DFT results

crystal & case & theory & remark & E$_{seg}$ vs. substitutional solute in bulk Cu (E$_{seg}$ < 0: segregation favored) [eV] \\
\hline
Co at the [001] Σ13 (510) symmetric tilt grain boundary in fcc Cu & substituting on the most open Cu site, one solute atom per 0.98 nm² & r2SCAN & this method missed its lab check & -0.12 \\